Simulation summary

r²SCAN+rVV10 predicts that a film of TaP(001) (I41md) on GaN(10-10) (P63mc) has a shortest distance across of 2.05 Å and an interface dipole of 0.253 eV.

r²SCAN+rVV10 predicts that a film of NbC(100) (Fm-3m) on CaO(100) (Fm-3m), lattice match 2 has a shortest distance across of 2.04 Å and an interface dipole of 1.43 eV.